| Crystal | Case | Functional | Remark | Result |
|---|---|---|---|---|
| vacancy-compensated Mg-doped Pca2₁ HfO<sub>2</sub>, Mg on 6.25% of cation sites and vacancies on 3.12% of O sites | epitaxially strained to the (111) plane of the polar phase at -2% biaxial strain, in its own lowest-energy orientation, single Hf<sub>30</sub>Mg<sub>2</sub>O<sub>62</sub> SQS | r²SCAN | not checked against measurements | theoretical VBM–CBM gap (counting any defect levels) 4.39 eV |
| hydroxylated MgO(111), with 13.1 bridging OH per nm² | reaction O-H* + Ti(NMe2)4 → O-Ti(NMe2)3* + HNMe2 (first ligand exchange), computational cell spanning 0.91 nm^2 | r2SCAN+rVV10 | - | outward dipole moment change Δμ per cell after the reaction step, relative to the surface before it, excluding any gas-phase product -0.27 e Å |
| the reaction AlClF* → AlCl* + F* on Al-terminated NiAl(100) | - | harmonic transition-state theory on r2SCAN+rVV10//rev-vdW-DF2 | the same calculation in rev-vdW-DF2 missed its lab check on barriers | log10 k<sub>fwd</sub> (s⁻¹) at 200 °C 7.3; log10 k<sub>fwd</sub> (s⁻¹) at 300 °C 8.3; log10 k<sub>fwd</sub> (s⁻¹) at 400 °C 9.0; log10 of the reverse rate constant in s⁻¹ at 300 °C, per site at unit coverages 4.5 |
| am-Ga<sub>2</sub>O<sub>3</sub> | O atom (bonded to 3 Ga; 4.00 Å from the defect) (the lower in coupling of 2 such) at interstitial H (charge -1; as a hydroxyl; nearest metals Ga at 2.4 Å, Ga at 2.6 Å, Ga at 3.0 Å, Ga at 3.4 Å and Ga at 3.4 Å) | LAK on r2SCAN geometries | such values missed their lab check; a learned potential made the glass; metals trap two of the electrons; includes a lasting rearrangement of the glass | ¹⁷O QCC (C_Q) 5.78 MHz |
| InAlP2 (P-4m2) with Si on 6.25% of the P sites (1.4×10²¹ cm⁻³) | ordered alloy, periodic array of neutral dopants, at the undoped r2SCAN lattice, no spin-orbit coupling | r²SCAN | the same calculation in HSE06 missed its lab check | theoretical band-gap change ΔE<sub>g</sub> for jellium hole doping of the pure host to the same carrier concentration 0.054 eV; optical effective mass m*<sub>opt</sub> of the dopant-free host with as many holes and a uniform neutralizing background 0.702 m0; unscreened plasma energy of the pristine host with as many holes and a uniform compensating background charge 1.63 eV |
| amorphous InGaO_x (In/Ga = 1/1) | O atom (bonded to 2 In and 1 Ga at 1.82 to 2.09 Å), melt-quench model no. 7, without defects | LAK on r2SCAN geometries | such values missed their lab check; a learned potential made the glass | ¹⁷O QCC (C_Q) 4.13 MHz |
| the transition state of the gas-phase reaction Ru(C2H5)Cp(CO)2 + Si(NH2)4 → Ru(C2H5)(NH2)(CO)2 + Si(NH2)3(cyclo[CHCHCHCHCH]) | singlet path, step 1 of 2; second reactant: a molecular model of an amino group; surface modeled: silicon nitride | ωB97X-D3(BJ) | another of the model's groups binds in the highest saddle, which may lie too low | magnitude of ν<sub>imag</sub> 109 cm-1; r(Ru–N) for the extra bond linking the two reactants 2.16 Å; Ru–N Mayer BO (additional inter-reactant bond) 0.46; sum of Hirshfeld charges on the atoms of the first reactant -0.01 e |
| clean m-HfO<sub>2</sub>(001) | surface Hf atom (bonded to 5 O and H; 0.9 Å below the adsorbate-free surface's top heavy atom; one of 2 alike) beside reacted GeH4 (split into GeH3 (on O) and H (on Hf)), at a coverage of 0.95/nm² | PBEsol ΔSCF on r2SCAN+rVV10 geometries | its lab check passed, but had no case like this; the surface is metastable, as it has a lower form; its calibration, in a metal, may not carry over; other products may be lower; less sure for a transition metal in a compound | Hf 4f7/2 BE (vs. E<sub>vac</sub> of the adsorbate-free surface, one-point calibration to experiment) 21.76 eV |